With HSE06, we obtain for MnZnSb (P21/m) a calculated energy gap of 0.00 eV.
With DD-r2SCANH, we obtain for C-type AlP3O9 (Cc) a calculated energy gap of 10.57 eV.
Calculations on V3O6(AsO4) (P-4m2) with r2SCAN+rVV10 yield a calculated energy gap of 1.85 eV.
Calculations on Cs2InGaH4 (P21/m) with HSE06 yield a calculated energy gap of 1.05 eV.
With r2SCAN, we obtain for Rb2NaSbF6 (Fm-3m, #225) a calculated energy gap of 4.57 eV.
Calculations on Ti2V2C3P (P63/mmc) with r2SCAN yield a calculated energy gap of 0.00 eV.
Calculations on BiCdSe2Br (C2/m, #12) with HSE06 yield a calculated energy gap of 2.02 eV.
Calculations on SrLa2Sc2O7 (I4/mmm, #139) with PBE yield a calculated energy gap of 3.44 eV.
Calculations on IrSbAs (P21/c, #14) with HSE06 yield a calculated energy gap of 1.28 eV. When IrSbAs (phase not stated) is measured, the band gap is 0.4 eV (ceramic, thermal gap, approximate, from data up to 800 K, resistivity vs temperature).
Calculations on Li2AgI3 (P-3m1, #164) with optB86b-vdW yield a calculated energy gap of 2.48 eV.
With r2SCANh, we obtain for K3ZnPH2 (Imm2, #44) a calculated energy gap of 1.23 eV.
Calculations on BaAu2Ge2 (P4/nmm, #129) with r2SCAN yield a calculated energy gap of 0.00 eV.